{"formula": "YMo2Al4 intermetallic", "sg": "I4/mmm", "xc": "r²SCAN with the coupling to phonons", "Sommerfeld coefficient γ in r2SCAN, with any correction for spin-orbit coupling [mJ/(mol K²)]": 8.80}
{"formula": "LiSbTe2", "sg": "R-3m", "xc": "r²SCAN+rVV10 with the gap of HSE06, with independent particles", "film's extinction coefficient k at 193 nm": 1.22, "film's refractive index n at 193 nm": 0.86}
{"formula": "Chevrel-phase NdMo6Se8", "xc": "GGA-PBEsol", "PBEsol gap of the bands other than f, at the valence in the Hubbard-I limit [eV]": 0.0}
{"formula": "yttrium molybdenum nitride (YMoN3)", "sg": "C2/c", "xc": "G0W0 from r²SCAN (with r²SCAN's spin-orbit coupling added)", "calculated least direct gap by G0W0 with spin-orbit coupling [eV]": 3.27, "calculated excess of the least direct gap over the band gap by G0W0 with spin-orbit coupling [eV]": 0.19}
{"formula": "Zr3Fe8Sn intermetallic", "sg": "R3m", "xc": "r²SCAN", "volume [Å³ per atom]": 15}
{"formula": "calcium mercury oxide (CaHgO2)", "sg": "R-3m", "xc": "the Bethe-Salpeter equation (on r²SCAN's bands)", "binding energy of the lowest singlet exciton by the Bethe-Salpeter equation [eV]": 1.018, "height of the first bright exciton above the lowest singlet [meV]": 549, "separation of the lowest singlet from the first that isn't dark [meV]": 261, "total oscillator strength of the first bright exciton [per nm³]": 0.24, "best-polarised oscillator strength of the first bright exciton [per nm³]": 0.7, "height of the lowest singlet exciton above the lowest triplet [meV]": 439.7}
{"formula": "scandium titanium oxide (Sc2TiO5)", "sg": "Cmcm", "case": "temperature: 900, bands: hse06, carriers: holes, doping: 19", "xc": "phonons at Γ and the response to a field (r²SCAN+U)", "static permittivity, as AMSET was given it": 20.1, "polar phonon's effective energy [meV]": 84}
{"formula": "chalcopyrite BeGeP2", "xc": "DD-RSH-CAM with spin-orbit coupling", "calculated excess of the least direct gap over the band gap by DD-RSH-CAM [eV]": 0.24}
{"formula": "hafnium nickel nitride (Hf8Ni4N)", "sg": "Imma", "xc": "r²SCAN", "bulk modulus [GPa]": 149}
{"formula": "osmium germanide (OsGe2)", "sg": "C2/m", "case": "(10-1) face", "xc": "r²SCAN", "surface energy [J/m²]": 1.2}
{"formula": "zinc-blende CdS", "sg": "F-43m", "observed": "refractive index 2.5 (hawleyite, at 589 nm); CdS (P63mc): size of the birefringence 0.023 (cadmium yellow pigment)", "xc": "r²SCAN, on the structure from HSE06, of the electrons alone, at long wavelengths", "refractive index in r2SCAN": 2.345, "birefringence in r2SCAN": 0.000}
{"formula": "LiPt7", "sg": "Fm-3m", "case": "face: (1 1 1)", "xc": "r²SCAN", "surface energy of the lowest termination of (111) [J/m²]": 1.51, "work function of the lowest termination of (111) [eV]": 5.62}
{"formula": "YZr intermetallic", "sg": "Pbcm", "xc": "r²SCAN", "volume [Å³ per atom]": 28}
{"formula": "Rh", "sg": "Fm-3m", "case": "spin-orbit: if heavy", "xc": "anisotropic Eliashberg theory in r²SCAN", "superconducting temperature by anisotropic Eliashberg theory in r2SCAN, with any correction for spin-orbit coupling [K]": 0.6}
{"formula": "Ti7Ni6 intermetallic", "sg": "R-3m", "case": "(10-17) face", "xc": "r²SCAN", "surface energy [J/m²]": 2.3}
{"formula": "rubidium gadolinium copper selenide (RbGd2CuSe4)", "sg": "Cmcm", "xc": "r²SCAN", "density [g/cm³]": 6.00, "energy above competing phases [meV/atom]": -31, "cohesive energy [eV/atom]": 4.59}
{"formula": "Ta4NiAl intermetallic", "sg": "P4/mcc", "xc": "r²SCAN", "volume [Å³ per atom]": 16}
{"formula": "titanium vanadium zinc carbide (TiV3Zn2C2)", "sg": "P3m1", "xc": "r²SCAN", "volume [Å³ per atom]": 12}
{"formula": "KAg3Zn2 intermetallic", "sg": "P6/mmm", "xc": "r²SCAN", "bulk modulus [GPa]": 55}
{"formula": "lutetium vanadium oxide (LuVO3)", "sg": "Pnma", "xc": "r²SCAN", "shear modulus [GPa]": 95, "Young's modulus [GPa]": 246}
{"formula": "iron platinum oxide (FePtO4)", "sg": "Cmmm", "xc": "r²SCAN+U", "energy of formation [eV per atom]": -1.1}
{"formula": "rutile-type FeF2", "case": "temperature: 300", "xc": "Boltzmann equation in the hybrid HSE06", "remark": "without scattering by spins", "mean lattice thermal conductivity at 300 K by the Boltzmann equation in HSE06 [W/(m K)]": 8.77, "lattice thermal conductivity in its worst direction at 300 K by the Boltzmann equation in HSE06 [W/(m K)]": 7.84, "ratio of the best direction's lattice thermal conductivity to the worst's at 300 K by the Boltzmann equation in HSE06": 1.35}
{"formula": "rubidium indium aluminum fluoride (Rb2InAlF6)", "sg": "Fm-3m", "case": "(111) face", "xc": "r²SCAN", "remark": "may be polar", "surface energy [J/m²]": 0.5}
{"formula": "protactinium chloride (PaCl5)", "sg": "C2/c", "case": "(021) face", "xc": "r²SCAN+rVV10", "surface energy [J/m²]": 0.1}